Simulation summary

1. ZrSn2S6, free-standing 2D crystal: GGA-PBE average two-dimensional elastic modulus E_2D 54.50 N/m
2. TaSeS in R3m, free-standing 2D crystal, 3 layers: PBE+D3(BJ) energy of cleavage 0.57 J m-2
3. NaCl-type CsBr(001) surface, 10.8 Å film: HSE06 E_vac − E_CBM 1.10 eV
4. LiInTe2(11-20) surface in P3m1, 4.5 Å film: HSE06+D3(BJ) calculated band gap 2.96 eV; vs experiment: bulk LiInTe2 (chalcopyrite, I-42d): band gap 1.46 eV